Calculated properties

[r2SCAN meta-GGA] Ti3NbCo2 (space group P4/mmm): elastic constant (C11) = 261 GPa, elastic constant (C12) = 92.0 GPa, elastic constant (C13) = 117 GPa, elastic constant (C33) = 203 GPa, elastic constant (C44) = 80.9 GPa, elastic constant (C66) = 47.3 GPa
[r2SCAN meta-GGA] C14 Laves phase ZrRe2: elastic constant (C11) = 358 GPa, elastic constant (C12) = 241 GPa, elastic constant (C13) = 201 GPa, elastic constant (C33) = 402 GPa, elastic constant (C44) = 72.0 GPa